PBEsol predicts that orthorhombic Ti4Ge3O (Cmmm) has a formation energy of -0.88 eV atom⁻¹.
rev-vdW-DF2 gives trigonal MoPb2S4Se2 (P-3m1) (remark: doubtful: it relaxed to a cell whose proportions differ from the given one's by over 8%) a formation energy of -0.17 eV atom⁻¹.
PBEsol predicts that rhombohedral Ge2Si9C5 (R3m) has a formation energy of 0.59 eV atom⁻¹.
r2SCAN+D3(BJ) predicts that rhombohedral SrB2PbO6 (R-3) (remark: doubtful: it includes the strain energy of another functional's geometry) has a formation energy of -2.41 eV atom⁻¹.
r2SCAN+D3(BJ) predicts that VSnTaS6 (Cm) has a formation energy of -0.97 eV atom⁻¹.
r2SCAN+D4 gives monoclinic In3Ga2As5 (C2) (remark: doubtful: it includes the strain energy of another functional's geometry) a formation energy of -0.39 eV atom⁻¹.
HSE06 predicts that monoclinic SrLaAsSe (C2) has a formation energy of -1.97 eV atom⁻¹.
PBEsol gives TaCr8 (I4/mmm) a formation energy of 0.04 eV atom⁻¹.
r2SCAN gives tetragonal Y2Pt2In (P4/mbm) a formation energy of -1.21 eV atom⁻¹.
LDA predicts that tetragonal ZrPt4Au4 (I4/mmm) (remark: doubtful: it includes the strain energy of another functional's geometry) has a formation energy of -0.32 eV atom⁻¹.
MACE-MPA-0 (machine-learned potential) gives TaNb4 (C2/m) a formation energy of 0.00 eV atom⁻¹.
HSE06 predicts that orthorhombic Cs4Au2SbP (Amm2) has a formation energy of -0.52 eV atom⁻¹.
rSCAN predicts that antiperovskite Ba3SnO (Pm-3m) has a formation energy of -1.61 eV atom⁻¹.
r2SCAN gives monoclinic La3CuO6 (P2/m) a formation energy of -3.03 eV atom⁻¹.
r2SCAN predicts that tetragonal Co7CuN2 (P4/mmm) has a formation energy of 0.03 eV atom⁻¹.
LDA predicts that hexagonal Ta3GaC2 (P63/mmc) (remark: doubtful: it includes the strain energy of another functional's geometry) has a formation energy of -0.66 eV atom⁻¹.